Calculated properties

compound; symmetry; method; net magnetisation with non-collinear spins allowed [μB per formula unit]
ZrMn2GaGe; I4mm; r2SCAN, by a search for non-collinear orders; 3.79
Ru4FeSi; P-6m2; LDA, by a search for non-collinear orders; 0.00